Computed values

r2SCAN-D4//ωB97X-D3(BJ) gives the gas-phase oxidative addition Rh(C2H4)Cp + Cl2 → Rh(C2H4)CpCl2 (remark: the same calculation in ωB97M-V missed its lab check on transition metals' reaction enthalpies) a reaction enthalpy at 298 K of -336.5 kJ/mol.
CCSD(T)//ωB97X-D3(BJ) predicts that the gas-phase ligand exchange In(CH3)3 + BBr3 → In(CH3)2Br + BBr2CH3 (remark: not checked against measurements) has a reaction enthalpy at 298 K of -126.8 kJ/mol.
PW6B95-D3(BJ)//ωB97X-D3(BJ) predicts that the gas-phase proton-transfer reaction TaBr$_{5}$ + PH$_{3}$ → Ta(PH$_{2}$)Br$_{4}$ + HBr (remark: the same calculation in ωB97M-V missed its lab check on transition metals' reaction enthalpies) has a reaction enthalpy at 298 K of 78.4 kJ/mol.
r2SCAN-D4//ωB97X-D3(BJ) predicts that the gas-phase formation of TaClI$_{4}$ and TiCl$_{3}$I from TaI$_{5}$ and TiCl$_{4}$ via ligand exchange (remark: not checked against measurements) has a reaction enthalpy at 298 K of -9.6 kJ/mol.
CCSD(T)//ωB97X-D3(BJ) gives the gas-phase oxidative addition Pt(CH3)2(CO)2 + N2H4 → Pt(CH3)2(NH2)2(CO)2 (remark: the same calculation in ωB97M-V missed its lab check on transition metals' reaction enthalpies) a reaction enthalpy at 298 K of 31.7 kJ/mol.
PBE0-D3(BJ)//ωB97X-D3(BJ) gives the gas-phase proton-transfer reaction W(CH$_{3}$O)$_{2}$F$_{4}$ + CH$_{3}$OH → W(CH$_{3}$O)$_{3}$F$_{3}$ + HF (remark: the same calculation in ωB97M-V missed its lab check on transition metals' reaction enthalpies) a reaction enthalpy at 298 K of 4.8 kJ/mol.
PW6B95-D3(BJ)//ωB97X-D3(BJ) predicts that the gas-phase protolysis Sc(Me-amd)Cp2 + HI → Sc(Me-amd)CpI + CpH (Me-amd: N,N'-dimethylacetamidinate) (remark: the same calculation in ωB97M-V missed its lab check on transition metals' reaction enthalpies) has a reaction enthalpy at 298 K of -18.9 kJ/mol.
PBE0-D3(BJ)//ωB97X-D3(BJ) predicts that the gas-phase protolysis TaH3Cp2 + HCOOH → TaH2(HCOO)Cp2 + H2 (remark: the same calculation in ωB97M-V missed its lab check on transition metals' reaction enthalpies) has a reaction enthalpy at 298 K of -42.6 kJ/mol.
PW6B95-D3(BJ)//ωB97X-D3(BJ) gives the gas-phase protolysis Al(NH2)Cl2 + NH3 → Al(NH2)2Cl + HCl a reaction enthalpy at 298 K of 67.1 kJ/mol.
r2SCAN-D4//ωB97X-D3(BJ) predicts that gas-phase SiH$_{4}$ activation by Rh(CH$_{2}$CHCH$_{2}$)(CO)$_{2}$ through oxidative addition to yield RhH(CH$_{2}$CHCH$_{2}$)(SiH$_{3}$)(CO)$_{2}$ (remark: the same calculation in ωB97M-V missed its lab check on transition metals' reaction enthalpies) has a reaction enthalpy at 298 K of -22.7 kJ/mol.
PW6B95-D3(BJ)//ωB97X-D3(BJ) gives the gas-phase formation of TiH$_{3}$Br and AlH$_{2}$Br from TiH$_{2}$Br$_{2}$ and AlH$_{3}$ via ligand exchange (remark: not checked against measurements) a reaction enthalpy at 298 K of 47.9 kJ/mol.
r2SCAN-D4//ωB97X-D3(BJ) gives the gas-phase formation of WH(O)F$_{3}$ and GeH$_{3}$F from WOF$_{4}$ and GeH$_{4}$ via ligand exchange (remark: not checked against measurements) a reaction enthalpy at 298 K of 92.7 kJ/mol.
ωB97M-V//ωB97X-D3(BJ) predicts that the gas-phase ligand exchange NiCl$_{2}$ + CH$_{3}$CH(CH$_{3}$)OH → Ni(CH$_{3}$CH(CH$_{3}$)O)Cl + HCl (remark: this method missed its lab check on transition metals' reaction enthalpies) has a reaction enthalpy at 298 K of 53.0 kJ/mol, a Gibbs energy of reaction at 100 °C and 1 bar of 53.0 kJ/mol, a Gibbs energy of reaction at 200 °C and 1 bar of 53.3 kJ/mol, a Gibbs energy of reaction at 300 °C and 1 bar of 53.6 kJ/mol and a Gibbs energy of reaction at 400 °C and 1 bar of 53.9 kJ/mol.
PBE0-D3(BJ)//ωB97X-D3(BJ) predicts that the gas-phase proton-transfer reaction Ta(CH$_{3}$)$_{3}$Cl$_{2}$ + PH$_{3}$ → Ta(CH$_{3}$)$_{3}$(PH$_{2}$)Cl + HCl (remark: the same calculation in ωB97M-V missed its lab check on transition metals' reaction enthalpies) has a reaction enthalpy at 298 K of 138.2 kJ/mol.
CCSD(T)//ωB97X-D3(BJ) gives the bimolecular gas-phase abstraction step CH$_{3}$ + VOCl$_{3}$ → CH$_{3}$Cl + VOCl$_{2}$ (remark: the same calculation in ωB97M-V missed its lab check on transition metals' reaction enthalpies) a reaction enthalpy at 298 K of -30.4 kJ/mol.
PW6B95-D3(BJ)//ωB97X-D3(BJ) predicts that the gas-phase reaction Mo(cyclo[CH2CHCHCHCHCHCH])(CO)2 + Si(OH)3(Si(OH)3) → Mo(cyclo[CH2CHCHCHCHCHCH])(Si(OH)3)2(CO)2 (second reactant: a molecular model of an oxygen vacancy, which is an Si-Si bond; surface modeled: silica) (remark: not checked against measurements) has a reaction enthalpy at 298 K of -160.9 kJ/mol.
PW6B95-D3(BJ)//ωB97X-D3(BJ) gives the gas-phase proton-transfer reaction B(CH$_{3}$)$_{3}$ + N$_{2}$H$_{4}$ → B(CH$_{3}$)$_{2}$(NHNH$_{2}$) + CH$_{4}$ a reaction enthalpy at 298 K of -141.3 kJ/mol.
r2SCAN-D4//ωB97X-D3(BJ) predicts that the gas-phase protolysis Sc(Me-amd)Cp2 + N2H4 → Sc(NH2NH)Cp2 + HMe-amd (HMe-amd: N,N'-dimethylacetamidine, Me-amd: N,N'-dimethylacetamidinate) (remark: the same calculation in ωB97M-V missed its lab check on transition metals' reaction enthalpies) has a reaction enthalpy at 298 K of 60.2 kJ/mol.
ωB97M-V//ωB97X-D3(BJ) gives the insertion channel of the gas-phase GeH$_{2}$ + SiF$_{4}$ reaction leading to GeH$_{2}$FSiF$_{3}$ a reaction enthalpy at 298 K of -56.4 kJ/mol, a Gibbs energy of reaction at 100 °C and 1 bar of -8.5 kJ/mol, a Gibbs energy of reaction at 200 °C and 1 bar of 4.9 kJ/mol, a Gibbs energy of reaction at 300 °C and 1 bar of 18.2 kJ/mol and a Gibbs energy of reaction at 400 °C and 1 bar of 31.4 kJ/mol.
PW6B95-D3(BJ)//ωB97X-D3(BJ) predicts that the gas-phase proton-transfer reaction SiH$_{2}$ClOCH$_{3}$ + CH$_{3}$OH → SiH$_{2}$(OCH$_{3}$)$_{2}$ + HCl has a reaction enthalpy at 298 K of -5.9 kJ/mol.
PW6B95-D3(BJ)//ωB97X-D3(BJ) predicts that the gas-phase proton-transfer reaction SiH$_{2}$I$_{2}$ + CH$_{3}$CH(CH$_{3}$)OH → SiHI$_{2}$OCH(CH$_{3}$)$_{2}$ + H$_{2}$ has a reaction enthalpy at 298 K of -104.7 kJ/mol.
PBE0-D3(BJ)//ωB97X-D3(BJ) predicts that the gas-phase abstraction Pt(CH3)2(cod) + NH2 → Pt(cyclo[CH2CH2CHCHCH2CHCHCH])(CH3)2 + NH3 (cod: 1,5-cyclooctadiene) (remark: the same calculation in ωB97M-V missed its lab check on transition metals' reaction enthalpies) has a reaction enthalpy at 298 K of -76.5 kJ/mol.
PBE0-D3(BJ)//ωB97X-D3(BJ) predicts that the gas-phase ligand exchange Ti(CH3)Cl3 + SiH3N(CH3)2 → Ti(N(CH3)2)Cl3 + SiH3CH3 (remark: not checked against measurements) has a reaction enthalpy at 298 K of -81.3 kJ/mol.
PW6B95-D3(BJ)//ωB97X-D3(BJ) predicts that the gas-phase formation of Ta(CH$_{3}$)$_{5}$ and Al(CH$_{3}$)$_{2}$Cl from Ta(CH$_{3}$)$_{4}$Cl and Al(CH$_{3}$)$_{3}$ via ligand exchange (remark: not checked against measurements) has a reaction enthalpy at 298 K of 15.5 kJ/mol.
ωB97M-V//ωB97X-D3(BJ) predicts that the gas-phase reaction MoO2(acac)2 + Si(NH2)3 → MoO(acac)2 + Si(O)(NH2)3 (second reactant: a molecular model of a K centre, which is a threefold Si with an unpaired electron; surface modeled: silicon nitride; acac: acetylacetonate) (remark: not checked against measurements; the pair has a much lower bound form, so the molecule may stay on the site instead) has a reaction enthalpy at 298 K of -21.8 kJ/mol, a Gibbs energy of reaction at 100 °C and 1 bar of -23.2 kJ/mol, a Gibbs energy of reaction at 200 °C and 1 bar of -23.8 kJ/mol, a Gibbs energy of reaction at 300 °C and 1 bar of -24.3 kJ/mol and a Gibbs energy of reaction at 400 °C and 1 bar of -24.9 kJ/mol.
ωB97M-V//ωB97X-D3(BJ) predicts that the gas-phase abstraction Rh(EtCp)(cod) + CH3 → Rh(cyclo[C(CH2CH2)CHCHCHCH])(cod) + CH4 (cod: 1,5-cyclooctadiene) (remark: this method missed its lab check on transition metals' reaction enthalpies) has a reaction enthalpy at 298 K of -15.3 kJ/mol, a Gibbs energy of reaction at 100 °C and 1 bar of -16.4 kJ/mol, a Gibbs energy of reaction at 200 °C and 1 bar of -16.7 kJ/mol, a Gibbs energy of reaction at 300 °C and 1 bar of -17.0 kJ/mol and a Gibbs energy of reaction at 400 °C and 1 bar of -17.3 kJ/mol.
CCSD(T)//PBE0-D3(BJ) predicts that the gas-phase reaction RhF6 → RhF5 + F (remark: not checked against measurements; the program warned about an electronic state) has a reaction enthalpy at 298 K of 170.2 kJ/mol.
PBE0-D3(BJ)//ωB97X-D3(BJ) gives the oxidative addition of CH$_{3}$CH$_{2}$I at the Ir centre of Ir(Me-amd)(CO)$_{2}$ in the gas phase to yield Ir(Me-amd)(C$_{2}$H$_{5}$)I(CO)$_{2}$ (Me-amd: N,N'-dimethylacetamidinate) (remark: the same calculation in ωB97M-V missed its lab check on transition metals' reaction enthalpies; the path may end in a higher isomer of the product) a reaction enthalpy at 298 K of -100.6 kJ/mol.
PW6B95-D3(BJ)//ωB97X-D3(BJ) gives the gas-phase proton-transfer reaction InCl$_{3}$ + CH$_{3}$CH$_{2}$OH → In(CH$_{3}$CH$_{2}$O)Cl$_{2}$ + HCl a reaction enthalpy at 298 K of 78.2 kJ/mol.
PW6B95-D3(BJ)//ωB97X-D3(BJ) gives the gas-phase reaction of SiH(N(CH$_{3}$)$_{2}$)3 and Si$_{2}$H$_{6}$ yielding SiH$_{2}$(N(CH$_{3}$)$_{2}$)2 and CH$_{3}$N(CH$_{3}$)SiH$_{2}$SiH$_{3}$ (remark: not checked against measurements) a reaction enthalpy at 298 K of 28.9 kJ/mol.
PW6B95-D3(BJ)//ωB97X-D3(BJ) gives gas-phase HBr activation by Ru(dmbd)(CO)$_{2}$ to form the oxidative addition product RuH(dmbd)Br(CO)$_{2}$ (dmbd: 2,3-dimethylbutadiene) (remark: the same calculation in ωB97M-V missed its lab check on transition metals' reaction enthalpies; the path may end in a higher isomer of the product) a reaction enthalpy at 298 K of -102.5 kJ/mol.
ωB97M-V//ωB97X-D3(BJ) gives the insertion channel of the gas-phase SiHCl + TiCl$_{4}$ reaction leading to Ti(SiHCl$_{2}$)Cl$_{3}$ (remark: this method missed its lab check on transition metals' reaction enthalpies) a reaction enthalpy at 298 K of -127.4 kJ/mol, a Gibbs energy of reaction at 100 °C and 1 bar of -70.1 kJ/mol, a Gibbs energy of reaction at 200 °C and 1 bar of -53.2 kJ/mol, a Gibbs energy of reaction at 300 °C and 1 bar of -36.3 kJ/mol and a Gibbs energy of reaction at 400 °C and 1 bar of -19.3 kJ/mol.